Simulation summary

Crystal & Symmetry & Case & Method & Remark & Result \\
\hline
Li$_{2}$TeI$_{6}$ & P$\bar{3}$1m & - & optB88-vdW & - & formation energy -1.02 eV/atom \\
Sc$_{6}$P$_{3}$TeSe$_{2}$ & C2/m & - & SevenNet-0 (machine-learned potential) & - & shear modulus (Hill average) 37.13 GPa; Young's modulus (Hill average) 96.66 GPa; Poisson's ratio (Hill average) 0.302; longitudinal speed of sound in a polycrystal 5.476 km/s; transverse speed of sound in a polycrystal 2.918 km/s; elastic Debye temperature 354.2 K \\
VTiZr$_{2}$N$_{4}$ & P3m1 & - & PET-OMat-S (machine-learned potential) & - & elastic constant C44 61.80 GPa; Poisson's ratio (Hill average) 0.310; longitudinal speed of sound in a polycrystal 7.621 km/s; transverse speed of sound in a polycrystal 4.001 km/s; elastic Debye temperature 605.9 K \\
Cr$_{2}$WTi & Fm$\bar{3}$m & - & PBEsol & - & elastic constant C44 52.78 GPa; Poisson's ratio (Hill average) 0.363; longitudinal speed of sound in a polycrystal 5.670 km/s; transverse speed of sound in a polycrystal 2.628 km/s; elastic Debye temperature 372.0 K \\
SrCoSi6 & P4/mmm & - & HSE06 & - & calculated band gap 0.00 eV \\
CuAlCl4 & I-4 & - & SOGGA & - & lowest optical phonon at the zone centre (negative if imaginary) 56.90 cm⁻¹ \\
AlGa$_{3}$BP$_{5}$ & Imm2 & on the lattice of Ga3AlBAs5 & HSE06 & - & calculated band gap 1.64 eV \\
Ga2AlN2P & P3m1 & +2% biaxial strain in the (11-20) plane & PBEsol & - & density of states within about 0.2 eV of the Fermi level 0.110 states/eV per atom; Drude plasma energy (mean over directions) 2.264 eV; resistivity times mean free path, ρλ (mean over directions) 51.08 10⁻¹⁶ Ω m²; energy relative to the unstrained cell 9.706 meV/atom; mean in-plane stress, positive in tension 5.373 GPa \\
paramontroseite VO2 & Pnma & - & PBEsol & - & density of states within about 0.4 eV of the Fermi level 0.512 states/eV per atom; spin polarisation near the Fermi level 85.88 %; largest spin moment on one atom 0.840 μB \\
Ge$_{3}$Si$_{6}$C & Cm & -3% uniaxial strain along [001] & r²SCAN & - & lowest optical phonon at the zone centre (negative if imaginary) 102.7 cm⁻¹ \\
ZnAgAu$_{2}$ & P4/mmm & at 12 GPa & PET-MAD-S 1.6 (machine-learned potential) & - & lowest optical phonon at the zone centre (negative if imaginary) 73.93 cm⁻¹ \\
methane & I$\bar{4}$3m & - & HSE06+D3 & doubtful: two programs disagree under rev-vdW-DF2 & calculated smallest direct gap 9.452 eV \\
Ta2W3C2N3 & P3m1 & - & PBEsol & - & formation energy -0.63 eV/atom \\
RhTiSc & P4/nmm & - & r²SCAN & - & resistivity times mean free path, ρλ (along c) 25.42 10⁻¹⁶ Ω m² \\
ordered CdBr$_{1.5}$Cl$_{1.5}$ & C2 & - & HSE06 & doubtful: it includes the strain energy of another functional's geometry & energy of mixing from CdBr3 and CdCl3 in the C2 structure -19.36 meV/atom \\
InAl2N3 & P3m1 & +1% uniaxial strain along [0001] & HSE06 & - & calculated band gap 2.22 eV \\